r²SCAN+rVV10 run on α-cristobalite SiO2(101) with 4.9 single silanols per nm², reaction O-Al(iBu)2* + H2O → O-Al(iBu)(OH)* + isobutane (co-reactant's ligand exchange; following O-H* + Al(iBu)3 → O-Al(iBu)2* + isobutane; the grafted Al is bonded to one O and one OH of the surface), 1.63 nm² cell finished: ZPE contribution to Ea (from the adsorbed state) = -0.13 eV, zero-point energy correction to the transition-state energy relative to the separated reactants = -0.02 eV, vibrational zero-point energy of the separated products relative to the separated reactants = 0.10 eV
r²SCAN+rVV10 run on amorphous HfO2 with 6.7 OH per nm², reaction O-H* + TaCl5 → O-TaCl4* + HCl (first ligand exchange), 1.19 nm² cell (remark: one patch of a glass that a learned potential made; the saddle covers only a later part of the step; the saddle may be that of another motion) finished: ZPVE correction to the energy barrier, referenced to an intermediate = -0.03 eV, zero-point energy correction to the transition-state energy relative to the separated reactants = 0.02 eV
r²SCAN+rVV10 run on Si(110), with one F on each top Si atom, etch step (*Si)(*SiF)SiF2 + H2O(g) → (*Si)SiF2(OH) + *SiHF (H2O breaking the Si-Si chain bond; once the site has reacted with 1 F2), 1.25 nm² cell finished: zero-point vibrational energy (ZPVE) correction to the barrier height from the adsorbed state = -0.11 eV, ZPE correction to the transition-state energy relative to the separated reactants = -0.02 eV, zero-point energy term in the adsorption energy of the pre-reaction complex = 0.09 eV, zero-point energy difference, product minus isolated reactants = 0.05 eV
r²SCAN+rVV10 run on clean InAs(001)-β2(2×4), reaction SiH4(g) → SiH3* + H* (dissociative adsorption) at the two atoms of one dimer (bare As and bare As), dimer of the uppermost layer, lateral cell area of 2.96 nm² finished: ZPE(TS) − ZPE(adsorbed state) = -0.08 eV, zero-point energy correction to the transition-state energy relative to the separated reactants = -0.05 eV, ZPE shift of the initial-state adsorption energy (before reaction) = 0.03 eV, zero-point vibrational contribution to the energy of reaction, with the separated reactants as the zero of energy and the product as the final state = 0.03 eV
r²SCAN+rVV10 run on clean (110) surface of W, reaction WCl5 → WCl4* + Cl* (dissociative adsorption), A = 1.13 nm² per surface cell finished: ZPE(TS) − ZPE(adsorbed state) = 0.00 eV, zero-point energy correction to the transition-state energy relative to the separated reactants = 0.02 eV, ZPE shift of the initial-state adsorption energy (before reaction) = 0.02 eV, zero-point vibrational contribution to the energy of reaction, with the separated reactants as the zero of energy and the product as the final state = 0.02 eV
r²SCAN+rVV10 run on hydroxylated MgO(111), with 13.1 bridging OH per nm², etch step *Mg + *OH + HF(g) → *Mg-F + H2O(g) (HF turning OH into H2O), 0.91 nm² cell (remark: the saddle may be that of another motion) finished: zero-point vibrational energy (ZPVE) correction to the barrier height from the adsorbed state = -0.01 eV, ZPE correction to the transition-state energy relative to the separated reactants = 0.06 eV
r²SCAN+rVV10 run on otherwise adsorbate-free Si(001)(2×1) whose topmost atomic layer is Ge, reaction BCl* → B* + Cl* (decomposition of an adsorbed fragment; the group's Cl moves to a surface Ge atom that is two bonds from its site) bridging the two atoms of one dimer (Ge and Ge), in-plane supercell area of 2.36 nm² (remark: the reference surface isn't in its lowest form) finished: zero-point energy correction to the activation energy = -0.02 eV
r²SCAN+rVV10 run on clean germanium (111) surface with a 2×2 array of adatoms, reaction Si3H8(g) → Si2H5* + SiH3* (dissociative adsorption; Si2H5 goes to the Ge rest atom and SiH3 to the Ge adatom) at an adatom and the nearest rest atom (bare Ge and bare Ge), A = 1.66 nm² per surface cell finished: ZPE(TS) − ZPE(adsorbed state) = -0.02 eV, zero-point energy correction to the transition-state energy relative to the separated reactants = -0.01 eV, ZPE shift of the initial-state adsorption energy (before reaction) = 0.01 eV, zero-point vibrational contribution to the energy of reaction, with the separated reactants as the zero of energy and the product as the final state = 0.03 eV
r²SCAN+rVV10 run on clean Ge(001)-(2×1) surface, reaction NH3(g) → NH2* + H* (dissociative adsorption; NH2 goes to the Ge atom and H to the Sn atom) at neighbouring atoms of two dimers in one row (bare Ge and bare Sn), A = 2.56 nm² per surface cell finished: ZPE(TS) − ZPE(adsorbed state) = -0.21 eV, zero-point energy correction to the transition-state energy relative to the separated reactants = -0.09 eV, ZPE shift of the initial-state adsorption energy (before reaction) = 0.13 eV, zero-point vibrational contribution to the energy of reaction, with the separated reactants as the zero of energy and the product as the final state = -0.06 eV
r²SCAN+rVV10 run on Pd(111) with 1.0 Cl per nm² on its terrace, etch step *Pd + *Cl → PdCl(g) (the Pd is an adatom, and takes Cl from the terrace), 1.05 nm² cell (remark: r2SCAN+rVV10's magnetism here may be an artefact; the saddle may be that of another motion) finished: ΔZPE of the barrier = -0.01 eV
r²SCAN+rVV10 run on AlN(10-10) passivated with one OH group per top-layer Al and one H atom per top-layer N, reaction O-H* + AlMe3 → O-AlMe2* + CH4 (first ligand exchange), in-plane supercell area of 0.93 nm² finished: ZPE contribution to Ea (from the adsorbed state) = -0.07 eV, zero-point energy correction to the transition-state energy relative to the separated reactants = 0.01 eV, ZPE(adsorbed pre-reaction complex) − ZPE(separated reactants) = 0.08 eV, vibrational zero-point energy of the separated products relative to the separated reactants = 0.05 eV
r²SCAN+rVV10 run on amorphous Si3N4 with NH2 and NH surface densities of 4.3 and 4.3 nm⁻², etch step (*N)2SiF2 + HF(g) + NH3(g) → (*N)SiF3 + *NH + NH3(g) (HF breaking the Si-N back bond, with NH3 as the proton's relay; once the site has reacted with 1 HF), reacting Si: initial d(Si-F) = 1.59, 1.61 Å, d(Si-N) = 1.73, 1.75 Å, 1.75 Å bond broken, 1.16 nm² supercell (remark: a proton is already shared or passed in the adsorbed state; one patch of a glass that a learned potential made; one site of one small amorphous model; the surface is metastable, as it has a lower form) finished: zero-point vibrational energy (ZPVE) correction to the barrier height from the adsorbed state = 0.09 eV, ΔE_ZPE (coadsorption of both molecules, before reaction) = 0.15 eV
r²SCAN+rVV10 run on GaAs (110) surface, otherwise clean, reaction Cl* + H* → HCl(g) (recombinative desorption) at two bonded surface atoms (Ga-Cl and As-H), A = 1.35 nm² per surface cell finished: ZPE correction to the barrier = -0.10 eV, ZPE correction to the reaction energy, with separated products as the final state = -0.05 eV
r²SCAN+rVV10 run on MgCl2(10-14), ligand transfer Cl* + Zn(C2H5)2 → C2H5* + ZnCl(C2H5), which hands C2H5 to a top Mg atom (originally bonded to 5 Cl), 1.56 nm² cell (remark: the saddle may be that of another motion) finished: ΔE_ZPE for the barrier measured from the adsorbed state = -0.03 eV, zero-point energy correction to the transition-state energy, relative to the separated reactants = -0.03 eV
r²SCAN+rVV10 run on pristine wurtzite ZnO(10-10), reaction MeOH → OMe* + H* (dissociative adsorption), A = 1.34 nm² per surface cell finished: ZPE(TS) − ZPE(adsorbed state) = -0.13 eV, zero-point energy correction to the transition-state energy relative to the separated reactants = -0.07 eV, ZPE shift of the initial-state adsorption energy (before reaction) = 0.06 eV, zero-point vibrational contribution to the energy of reaction, with the separated reactants as the zero of energy and the product as the final state = 0.00 eV
r²SCAN+rVV10 run on fluorinated α-Al2O3 (0001) surface with an F coverage of 10.2 nm⁻², ligand transfer F* + B(CH3)3 → CH3* + BF(CH3)2, which hands CH3 to a top Al atom (originally bonded to 2 O and 2 F), surface area of 1.37 nm² per cell (remark: the starting site has a lower form) finished: ΔE_ZPE for the barrier measured from the adsorbed state = -0.01 eV, zero-point energy correction to the transition-state energy, relative to the separated reactants = 0.05 eV, zero-point energy change upon adsorption prior to reaction = 0.05 eV, difference in zero-point vibrational energy between the separated products and the separated reactants = -0.01 eV
r²SCAN+rVV10 run on H-covered, 2×2-reconstructed In0.5Ga0.5P(001) surface, reaction SiH4(g) + H* → SiH3* + H2(g) (exchange with a surface group; the molecule's H atom bonds to the surface group's H atom, and the rest of the molecule stays on the surface) at a surface P atom, one hydrogen bonded to each dimer, in-plane cell area 1.28 nm² (remark: one random arrangement of the alloy) finished: ZPE(TS) − ZPE(adsorbed state) = -0.10 eV, zero-point energy correction to the transition-state energy relative to the separated reactants = -0.07 eV